At the PET-MAD, anharmonic (SCPH), on a structure that the potential relaxed and DFT didn't level, tetragonal KCdSb in P4/nmm (temperature: 600) shows a lowest static frequency in the superlattice at 600 K by SCPH in a learned potential of 19 cm⁻¹, a static frequency of the softest mode that doubles the cell at 600 K by SCPH in a learned potential of 19 cm⁻¹, a static frequency of the lowest optical mode at Γ at 600 K by SCPH in a learned potential of 51 cm⁻¹, an anharmonicity σ, with zero-point motion, at 600 K by SCPH in a learned potential of 0.42, a volume at 600 K by SCPH in a learned potential of 33.62 Å³ per atom and a vibrational free energy at 600 K by SCPH in a learned potential of -242.8 meV per atom.